Simulation summary

At the r²SCAN level, the (010) surface of CaTaO2N (calcium tantalum oxynitride) (space group #26) shows an ionization potential of 5.43 eV.
According to DD-r2SCANH with spin-orbit coupling, Y2HfO5 (space group #63) has a computed band gap of 7.01 eV.
At the r²SCAN level, Ru2Ir (space group #63) shows a volume of 13.7 Å³ per atom.
At the PBEsol level, Hf3Zr2N4 (space group C2/m) shows an energy of formation of -1.73 eV per atom.
At the r2SCAN+rVV10 level, Ca4CoO6 (space group #167) shows a shear modulus of 67 GPa and a Young's modulus of 171 GPa.
According to band alignment in G0W0 (on r2SCAN's bands), the (01-18) surface of CdInSbTe (space group R3m) has an ionisation energy by G0W0 at the most stable face of 5.60 eV and an electron affinity by G0W0 of 4.81 eV.
According to r2SCAN+rVV10, ZrVZn (space group #139) has an energy of formation of -0.08 eV per atom.
At the an optimally tuned hybrid (PBE-based, with a spin-orbit correction) level, AgCuZnSiTe4 (space group #82) shows a computed excess of the least direct gap over the band gap, by the optimally tuned hybrid of 0.00 eV.